Calculated properties

1. amorphous SiBCN with 8 at.% H (Si₂₈B₂₄N₅₄C₈H₁₀ model), reaction B-C + CH3OH → B-OCH3 + H-C of one molecule with one B-C bond, at one 1.55 Å bond picked as typical, with the attacked B bonded to 2 N and 1 C, and the leaving C to 2 B and 2 Si at angles of 99°, 111° and 118° to the bond, with the molecule beside it, before it reacts: r²SCAN+rVV10 (remark: the glass is a bond-switching model) Bader charge on the attacked B atom 2.18 e, leaving C Bader charge -2.74 e, Bader charge on the O atom of the molecule -1.20 e, Bader charge of the transferred hydrogen 0.62 e
2. Si–Si scission by aqueous N(CH₃)₄⁺/OH⁻ in SiH₂F-SiH₃ (Si cluster model), associative mechanism, 3 additional explicit waters, preformed etchant complex at 1 mol/L: B3LYP-D4/C-PCM (remark: this method missed its lab check; rough, as its top isn't a saddle) free energy difference at 25 °C between the two points that fix the ωB97M-V barrier (upper minus lower) 27.7 kJ mol⁻¹
3. decomposition of surface-bound CH₂CH₂I to surface-bound C₂H₄ and iodine adatom on Ru(0001): harmonic transition-state theory on rev-vdW-DF2 (remark: this method missed its lab check on barriers; no saddle, as the path falls straight to the products; a reactant or product has no intact minimum) log10 of the reverse rate coefficient in s⁻¹ per surface site at 300 °C, for unit coverages of the reacting species -7.3
4. diffusion of the pair of substitutional Al and a vacancy on Si sites along the (211) twin boundary in C11b MoSi2: RPBE (remark: not checked against measurements) energy barrier to migration along [12̄0] 1.51 eV, energy barrier to migration along [215̄] 1.51 eV, lowest-direction migration energy relative to bulk 0.95 eV
5. cubic Y₂O₃, Sn at the Y position (Sn_Y), at the Y site with 6 O neighbors (average distance 2.28 Å), spin moment 0 μB in the +1 charge state and 1 μB in the 0 charge state: r²SCAN + one-dimensional multiphonon theory with HSE06 coupling (remark: one charge is never the lowest (negative U); from an extrapolated curve; near or past the s-wave limit, so it only shows fast capture; such values missed their lab check badly, and real capture can be far faster) direct multiphonon electron capture cross-section at 300 K, charge state +1 3.9e-12 cm²
6. gas-phase silylation MgCp2 + SiH4 → Mg(SiH3)Cp + CpH: PBE0-D3(BJ)//ωB97X-D3(BJ) (remark: not checked against measurements) H(TS) − H(separated reactants) at 298 K on the singlet (S = 0) surface 128.5 kJ mol⁻¹
7. scission of the Ge–O linkage in Ge(GeH₃)(OH)₂–OGeH₃ (cluster representing the native oxide on Ge) by HF in water, plus 3 explicit H2O, etchant conc. 1 M, proceeding associatively: LC-ωPBE-D3(BJ)/SMD//B3LYP-D4 (remark: this method missed its lab check) G_rel of the reactant complex (RC) at 25 °C, with the infinitely separated reactants set to zero 20.7 kJ mol⁻¹, Gibbs free energy of the first transition state (Ge-F bond formation) relative to the separated reactants at 25 °C 58.1 kJ mol⁻¹, Gibbs free energy of the first intermediate (adduct) relative to the separated reactants at 25 °C 24.4 kJ mol⁻¹, free energy of intermediate 2 (an adduct) with respect to the isolated reactants at 25 °C 54.9 kJ mol⁻¹, Gibbs energy ΔG at 25 °C of the third intermediate (an adduct) referenced to infinitely separated reactants 23.9 kJ mol⁻¹, TS4 Gibbs energy ΔG referenced to the separate reactants at 25 °C (Ge–O bond rupture) 25.6 kJ mol⁻¹
8. HfZrO₄ in Pc, C-C pair (C_O–C_O), polar orthorhombic phase, Hf and Zr in alternate (001) planes, charge +1, spin 1/2, on the O site with 2 Hf and 2 Zr at a mean 2.19 Å and the O site with 2 Hf and 2 Zr at a mean 2.19 Å, about C1 symmetry, nucleus: C with 1 C at 1.30 Å, 2 Zr at 2.24 to 2.28 Å and 2 Hf at 2.43 to 2.62 Å, part of the defect and with the most spin: r²SCAN on HSE06 geometries (remark: this charge is never the stable one; in a test radical the isotropic part was over 25% off the all-electron value) ¹³C isotropic hyperfine parameter a_iso 16.8 MHz, axial component b of the carbon-13 hyperfine tensor (A∥ = a + 2b) 25.7 MHz
9. Y/Mo co-substituted Pca2₁ Hf₀.₅Zr₀.₅O₂ (Y on 12.5% of cation sites, Mo on 6.25% of cation sites), zero external stress, random alloy modelled by one Hf₁₃Zr₁₃Y₄Mo₂O₆₄ SQS: LDA (remark: not checked against measurements) B_VRH 203 GPa, isotropic aggregate shear modulus, (G_V + G_R)/2 99 GPa
10. oxygen vacancy near the a-HfO₂/a-SiO₂ interface (model 2), 0.3 Å into the amorphous HfO2 from interface 1, total charge 0, reaction: the O vacancy + H2 → 2 H on its cations: r²SCAN+rVV10 (remark: one path at one site in one model; the H2 is bound to the site; may include a change elsewhere in the stack; a doubtful saddle; no saddle lies above both ends; not checked against measurements) energy of the transition state with respect to the neutral site plus free H₂ 0.76 eV
11. 4H-SiC, O-O pair (O_C–O_C), 4H polytype, charge -1, C1 symmetry, local vibrational mode: the only one found about its light atoms, in a phonon gap: r2SCAN (remark: its lab check passed, but had no case like this) harmonic isotopic frequency shift on replacing ¹⁶O with ¹⁸O at both O sites of the defect -13.5 cm-1, harmonic wave-number shift on replacing ¹²C by ¹³C at a nearby C -10.4 cm-1
12. bromine solute at the Σ9 (114)[11̄0] coincidence-site-lattice symmetric tilt boundary in bcc molybdenum, Γ = 1/0.84 atoms/nm²: PBEsol (remark: only its sign in r2SCAN was checked against measurements) Rice-Wang embrittlement energy per solute atom, signed negative for embrittlers and positive for cohesion enhancers, solute at its lowest-energy site on either fracture surface -4.44 eV
13. reaction Sc(acac)3(g) + 1/2 Si2H6(g) → ScSi(s) + 9/4 CH3C(O)CHCCH2(g) + 15/4 CO(g) + 21/4 H2(g), acac: acetylacetonate: ωB97M(2) with measured sublimation enthalpies and rev-vdW-DF2's formation energy of the solid (remark: the same calculation in ωB97M-V missed its lab check) heat of reaction at 298 K (ΔH) 12.74 eV
14. bare Co(0001) surface, ordered monolayer of the phosphonic acid C7H9O3P (R-PO(OH)2 → RPO3H* + ½ H2, R = benzyl), areal density 3.81 nm⁻², 2-molecule supercell: optB88-vdW on rev-vdW-DF2 geometries (remark: not checked against measurements) ΔE_rxn per molecule (vs uncoated surface + gas, negative if favourable) -2.39 eV
15. interstitial B in the subsurface region of the Ni-terminated δ-Ni₂Si (100) surface, b < a < c setting, B coverage 1.9 nm⁻², lowest-energy site ≤ 2.15 Å deep: r²SCAN+rVV10 on rescaled rev-vdW-DF2 geometries (remark: the same calculation in rev-vdW-DF2 missed its lab check on pure metals; the clean slab may be magnetic) E_abs = E(host + B) − E(host) − [E(BH₃, gas) − 3/2 E(H₂, gas)] -1.08 eV
16. β-Si₃N₄(0001) with NH₂ and NH coverages of 6.0 and 6.0 nm⁻², band of the antisymmetric deformation of CH3 bonded to N (4 modes per cell) at the reacting site after the step N-Hf(NH2)(NMe2)2* + NH3 → N-Hf(NH2)2(NMe2)* + HNMe2 (earlier: Hf(NMe2)4 binds at N-H and loses NMe2 as HNMe2, then NH3 replaces the grafted group's NMe2 with NH2, releasing HNMe2), supercell cross-section 1.5 nm²: r²SCAN+rVV10 (remark: such values missed their lab check in r2SCAN+rVV10; the product may have lower forms) intensity-weighted mean harmonic frequency 1471 cm-1, harmonic band position after H → D exchange 1060 cm-1